Calculated properties

| formula | symmetry | system | method | remark | result |
|---|---|---|---|---|---|
| iron orthoniobate (FeNbO<sub>4</sub>) | C2/m, no. 12 | (001) slab, O-terminated, with O and FeO beneath, from the bulk band edges | r2SCAN+U | - | E<sub>vac</sub> − E<sub>VBM</sub> 7.01 eV |
| SrHg<sub>2</sub>O<sub>2</sub>Cl<sub>2</sub> | P2<sub>1</sub>/c, no. 14 | Li<sub>Sr</sub> defect | r2SCAN with HSE06 band edges | further charges may be stable | acceptor ionization energy (0/1−) 1.02 eV; trap depth E<sub>c</sub> − E<sub>t</sub> (0/1−) 2.06 eV |
| silver copper fluoride Ag<sub>4</sub>Cu<sub>3</sub>F<sub>10</sub> | I4/mmm, no. 139 | (001) slab, F-terminated, with Ag beneath | r²SCAN | - | Δz of surface F (positive away from the slab center) -0.02 angstrom |
| Ba4Si23 | Pm-3n | (100) surface, ending in Ba3Si6 over 2 Si and, on the other side, ending in 2 Si over 4 Si | r²SCAN | - | surface energy γ̄ (mean of top and bottom surfaces) 0.56 J m-2; average tensile surface stress (τ<sub>11</sub> + τ<sub>22</sub>)/2 0.9 N/m |
| cesium hexachlorogermanate (Cs<sub>2</sub>GeCl<sub>6</sub>) | Fm-3m, no. 225 | (331) slab, terminated by 2 Cl, with CsCl beneath | r2SCAN+rVV10 | - | Δz of surface Cl (positive away from the slab center) -0.03 angstrom |
| orthorhombic cadmium diphosphide | - | V<sub>Cd</sub> (q = 0) defect, in the cadmium-rich limit | r²SCAN | - | unrelaxed defect formation energy 3.15 eV; variation of the total magnetic moment 0.0 Bohr magnetons |
| magnesium aluminum oxide Mg<sub>7</sub>Al<sub>22</sub>O<sub>40</sub> | Cm, no. 8 | - | r²SCAN | - | E<sub>form</sub> -3.23 eV/atom |
| hexagonal lanthana | - | H<sub>i</sub> migration, -1 charge state | RPA+ on HSE06's orbitals | this method missed its lab check | diffusion barrier in the (0 0 1) plane 1.36 eV |
| cesium iron oxide Cs<sub>5</sub>FeO<sub>4</sub> | P2<sub>1</sub>/c, no. 14 | (010) slab, Cs-terminated, with Cs and Cs beneath, from the bulk band edges | r2SCAN+U+rVV10 | The ionisation energy lies outside the usual range, so it may be wrong | E<sub>vac</sub> − E<sub>VBM</sub> 1.67 eV |
| ScIn(PO4)2 | I-4m2 | (100) surface, ending in 2 O over ScInP2O4 | r²SCAN | - | filled surface-state level above E<sub>v</sub> 0.34 eV; surface LUMO depth below the bulk conduction band minimum 0.17 eV; mean of the two principal surface stresses (tension positive) 2.0 N/m |
| T2-MgAl<sub>2</sub>C<sub>2</sub> | P-3m1, no. 164 | N<sub>C</sub> defect, in the growth regime where the defect forms most readily | r2SCAN with HSE06 band edges | - | formation energy (charge +1, Fermi level at VBM) -0.40 eV; formation energy (charge 0, Fermi level at VBM) 2.08 eV; formation energy (charge -1, Fermi level at VBM) 5.18 eV |
| SrAg<sub>2</sub>SiS<sub>4</sub> | I222, no. 23 | Al<sub>Si</sub> defect | r2SCAN with HSE06 band edges | - | acceptor ionization energy (0/1−) 0.04 eV; trap depth E<sub>c</sub> − E<sub>t</sub> (0/1−) 1.67 eV |
| uranium technetium silicide U<sub>4</sub>Tc<sub>7</sub>Si<sub>6</sub> | Im-3m, no. 229 | (100) slab, Si-terminated, with U<sub>4</sub>Tc<sub>2</sub> beneath and, on the other side, Tc<sub>5</sub>Si<sub>4</sub>-terminated, with Si beneath | r²SCAN | - | surface energy γ̄ (mean of top and bottom surfaces) 2.42 J m-2; average tensile surface stress (τ<sub>11</sub> + τ<sub>22</sub>)/2 2.9 N/m |
| ZnTe | F-43m | Ge migration by the interstitial mechanism, zinc-blende, charge +2 | HSE | - | energy barrier for three-dimensional migration 1.38 eV |
| CuAu-I ordered InGaAs2 | P-4m2 | S on As's site next to Si on In's site, an ordered alloy | HSE | - | binding energy of the complex (energy cost of separating the pair) for Fermi energy at the valence band edge -0.65 eV; binding energy of the complex (energy cost of separating the pair) for Fermi energy at mid-gap -0.65 eV; binding energy of the complex (energy cost of separating the pair) for Fermi energy at the conduction band edge -0.65 eV; binding energy of the complex (energy cost of separating the pair) for neutral defects -0.65 eV |
| Sr<sub>6</sub>YRh(BO<sub>3</sub>)<sub>6</sub>(3-2-12) surface | R-3, no. 148 | O-terminated, with O, O and O beneath | r²SCAN | - | specific surface energy 1.03 J m-2 |